* Pd3Ge in No. 140, neutral Pd vacancy defect (12-fold site), 32-atom simulation cell: DFT-LDA N(E) within ~0.4 eV of E_F 0.370 states/eV per atom
* CdS(11-20) in No. 160, 6.2 Å thick film: HSE γ_surf 0.41 J m-2
* Cu4NiPt4 in No. 139: PET-OMat-S (machine-learned potential) C44 82.68 GPa, Hill-averaged Poisson ratio 0.366, isotropic aggregate V_P 4.218 km s⁻¹, transverse sound velocity v_t of the polycrystalline aggregate 1.939 km s⁻¹, elastic-constant Debye temperature T_D 272.7 K
* Cs2NbClI5 in I4mm, K substituting for Cs, 25% K: GGA-PBEsol N(E) within ~0.4 eV of E_F 0.743 states/eV per atom
* ZnCu2SiSe4 in No. 31, substitutional Sb on the Si site, sublattice concentration 1/4: r2SCAN+D3(BJ) net spin magnetic moment per cell 0.974 μ_B, max. atomic spin moment m_s 0.130 μ_B
* GaCoRuGe(110) in No. 216, 4.2 Å thick film: PBEsol+SOC (remark: doubtful: it includes the strain energy of another functional's geometry) γ_surf 1.62 J m-2
* ordered In0.875Al0.125P0.25As0.75 in No. 25, substitutional Sb on the P site (next to 4 In), sublattice concentration 1/4: HSE (remark: doubtful: it includes the strain energy of another functional's geometry) energy of substitution 0.54 eV
* MnLiO2 in No. 70: TM calculated maximum gap around the Fermi energy 1.294 eV, calculated E_gap (HOMO-LUMO) 1.294 eV
* LaSr2SbO6 in No. 14, neutral antisite La on the Sr sublattice, 40-atom simulation cell: optB88-vdW calculated maximum gap around the Fermi energy 2.827 eV, calculated E_gap (HOMO-LUMO) 0.000 eV
* Sn2Ta(010) in No. 70, 9.8 Å thick film: HSE (remark: doubtful: it includes the strain energy of another functional's geometry) γ_surf 1.33 J m-2
* ordered W0.25Mo0.75STe in No. 25, neutral Te vacancy defect (next to 2 Mo and 1 W), 24-atom host supercell, chemical potentials taken from the elemental phases: rVV10 defect formation energy 2.50 eV
* GaNiIrMg in No. 216, substitutional Co on the Ni site, sublattice concentration 1/8: r²SCAN energy of substitution 0.45 eV
* Sn3Au3CuIn2 in No. 156, neutral antisite Au on the In sublattice (4-fold site), 36-atom simulation cell: HSE N(E) within ~0.4 eV of E_F 0.314 states/eV per atom
* PdYAs(100) in No. 62, 13.9 Å thick film: rev-vdW-DF2 WF 2.72 eV
* Ga4CuPt2Ba(10-10) in No. 166, 4.9 Å thick film: r2SCAN+SOC (remark: doubtful) N(E) within ~0.2 eV of E_F 0.373 states/eV per atom
* Y2Ge3 in Immm, (001) surface, 12.5 Å film: DFT-LDA WF 2.47 eV